| compound | system | method | remark | bulk modulus (Voigt–Reuss–Hill average) [GPa] | Hill-averaged shear modulus [GPa] |
|---|---|---|---|---|---|
| tetragonal (P42/nmc) ZrO2 with Si on 6.25% of the cation sites, with the dopants filling adjacent cation planes in turn, normal to the polar phase's c axis | stress-free, Zr30Si2O64 cell | r2SCAN+rVV10 | not checked against measurements | 158 | 56 |
| HfO₂ in the polar orthorhombic Pca2_1 structure with La replacing 6.25% and Gd replacing 6.25% of the cations, charge-balanced by vacancies on 3.12% of the O sites | unstressed, disorder represented by a single Hf₂₈La₂Gd₂O₆₂ quasirandom cell | r2SCAN+rVV10 | not checked against measurements | 216 | 90 |
| Sc-doped, O-deficient tetragonal Hf₀.₅Zr₀.₅O₂ (P42/nmc) with Sc on 6.25% of cation sites and compensating vacancies on 1.56% of O sites | unstressed, disorder represented by a single Hf₁₅Zr₁₅Sc₂O₆₃ quasirandom cell | r2SCAN+rVV10 | not checked against measurements | 181 | 62 |
| ZrO₂:(Nb,N) in the polar Pca2₁ phase, 12.5% cation-site Nb and 6.25% anion-site N | unstressed, disorder represented by a single Zr₂₈Nb₄O₆₀N₄ quasirandom cell | DFT (r2SCAN) | not checked against measurements | 201 | 105 |
| ZrO₂:(Sc,Cl) in the polar Pca2₁ phase, 3.12% cation-site Sc and 1.56% anion-site Cl | unstressed, disorder represented by a single Zr₃₁ScO₆₃Cl quasirandom cell | DFT (LDA) | not checked against measurements | 216 | 107 |
| polar o-Hf₀.₇₅Zr₀.₂₅O₂ with 12.5% of the cations replaced by Al and 3.12% of the O sites left vacant as compensation | unstressed, disorder represented by a single Hf₂₁Zr₇Al₄O₆₂ quasirandom cell | DFT (r2SCAN) | not checked against measurements; uncertain, as one strain is very soft | 160 | 73 |
| tetragonal P42/nmc phase of ZrO₂ with Si on 6.25% of the cation sublattice and charge-uncompensated vacancies on 1.56% of the O sublattice | unstressed, disorder represented by a single Zr₃₀Si₂O₆₃ quasirandom cell | r2SCAN+rVV10 | not checked against measurements | 184 | 48 |
| polar Pca2₁ phase of HfO₂ with 9.38 cat.% Sc and 9.38 cat.% P | unstressed, disorder represented by a single Hf₂₆Sc₃P₃O₆₄ quasirandom cell | DFT-PBEsol | not checked against measurements | 160 | 77 |
| polar orthorhombic (Pca21) Hf0.5Zr0.5O2 with Er on 18.8% of the cation sites and compensating vacancies on 4.69% of the O sites | stress-free, one quasi-random Hf13Zr13Er6O61 cell | DFT-PBEsol | not checked against measurements; a more distorted form of the stress-free polar phase is lower | 199 | 85 |
| polar orthorhombic (Pca21) HfO2 with Fe on 12.5% of the cation sites and compensating vacancies on 3.12% of the O sites | stress-free, one quasi-random Hf28Fe4O62 cell | DFT (r2SCAN) | not checked against measurements | 184 | 89 |
| Hf₀.₅Zr₀.₅O₂:Si (Pca2₁, Si on 9.38% of cation sites) | unstressed, disorder represented by a single Zr₁₅Hf₁₄Si₃O₆₄ quasirandom cell | r2SCAN+rVV10 | not checked against measurements; uncertain, as one strain is very soft | 181 | 80 |
| polar orthorhombic (Pca21) ZrO2 with Al on 6.25% of the cation sites, Sc on 6.25% of the cation sites and compensating vacancies on 3.12% of the O sites | stress-free, one quasi-random Zr28Al2Sc2O62 cell | DFT (r2SCAN) | not checked against measurements; the polar phase is strongly distorted; a more distorted form of the stress-free polar phase is lower | 182 | 80 |
| O-deficient, Pb-doped monoclinic Hf₀.₅Zr₀.₅O₂ (P21/c), 3.12% of cation sites holding Pb and 1.56% of O sites empty for charge neutrality | unstressed, disorder represented by a single Zr₁₆Hf₁₅PbO₆₃ quasirandom cell | r2SCAN+rVV10 | not checked against measurements | 162 | 94 |
| tetragonal HfO₂ (P42/nmc) doped with nitrogen on 3.12% of the anion sites, charge-balanced by oxygen vacancies on 1.56% of the O sites | fully relaxed Hf₃₂O₆₁N₂ supercell | r2SCAN+rVV10 | not checked against measurements; the tetragonal cell is distorted, and is tetragonal only on average; the atoms moved further after the cell was relaxed, which leaves some stress | 171 | 59 |
| monoclinic (P21/c) Hf0.5Zr0.5O2 with Cd on 6.25% of the cation sites and compensating vacancies on 3.12% of the O sites | stress-free, one quasi-random Hf15Zr15Cd2O62 cell | r2SCAN+rVV10 | not checked against measurements | 181 | 90 |
| polar o-ZrO₂ with 18.8% of the cations replaced by Er and 4.69% of the O sites left vacant as compensation | unstressed, disorder represented by a single Zr₂₆Er₆O₆₁ quasirandom cell | DFT (r2SCAN) | not checked against measurements; the polar phase is strongly distorted; a more distorted form of the stress-free polar phase is lower | 190 | 80 |